DFT results

| crystal | symmetry | case | theory | remark | substitution energy E<sub>sub</sub> [eV] |
|---|---|---|---|---|---|
| monoclinic Al<sub>3</sub>Ga<sub>2</sub>P<sub>5</sub> | C2, No. 5 | Cd<sub>Al</sub> (site 2 of 2), 1 in 9 | r²SCAN | - | 2.30 |
| cubic WV<sub>6</sub>Ge | Pm-3, No. 200 | Zr<sub>W</sub>, 1 in 4 | GGA-PBEsol | - | 1.16 |
| triclinic Tl<sub>4</sub>HgS<sub>2</sub> | P-1, No. 2 | I<sub>S</sub>, 1 in 10 | GAM | doubtful | -0.07 |
| Sc2Pt8As | P4/mmm | Ge substituting for As, 1 in 4 | r²SCAN | - | -0.37 |
| PtIn2 | Fm-3m | Co substituting for Pt, 1 in 8 | optB88-vdW | doubtful: it includes the strain energy of another functional's geometry | 1.63 |
| monoclinic Sn<sub>3</sub>GeSi<sub>10</sub> | Cm, No. 8 | Ga<sub>Si</sub> (site 9 of 10), 1 in 50 | r²SCAN | - | -0.21 |
| rock-salt ScN | Fm-3m, No. 225 | Rh<sub>Sc</sub>, 1 in 27 | r²SCAN | - | 4.89 |
| orthorhombic SnCa<sub>3</sub>F<sub>2</sub> | Cmcm, No. 63 | Na<sub>Ca</sub> (4-fold site), 1 in 12 | SevenNet-0 (machine-learned potential) | - | 0.56 |
| delafossite YCuO2 | R-3m | Rh substituting for Cu, 1 in 7 | HSE | - | 1.51 |
| Pt5Zn2Al | Pbam | Au substituting for Pt (next to 1 Al, 7 Pt and 4 Zn), 1 in 20 | HSE | - | 0.46 |
| tetragonal PbSe<sub>2</sub> | I4/mcm, No. 140 | Bi<sub>Se</sub>, 1 in 16 | HSE | doubtful: it includes the strain energy of another functional's geometry | 1.25 |
| 6H-RuBaO<sub>3</sub> | P6<sub>3</sub>/mmc, No. 194 | K<sub>Ba</sub> (site 1 of 2), 1 in 6 | SevenNet-0 (machine-learned potential) | - | 2.68 |
| beta-MoGe<sub>2</sub> | - | Ta<sub>Ge</sub>, 1 in 18 | PET-MAD-S 1.6 (machine-learned potential) | - | 0.63 |
| triclinic RhY<sub>3</sub>Si<sub>3</sub> | P-1, No. 2 | Pt<sub>Rh</sub>, 1 in 4 | GGA-PBEsol | - | -0.28 |
| rhombohedral AlScLu<sub>2</sub>O<sub>6</sub> | R3, No. 146 | Hf<sub>Sc</sub>, 1 in 4 | PET-OMat-S (machine-learned potential) | - | 0.37 |
| Pb2As3O6Br | P21/m | Cl substituting for Br, 1 in 4 | HSE | - | -0.20 |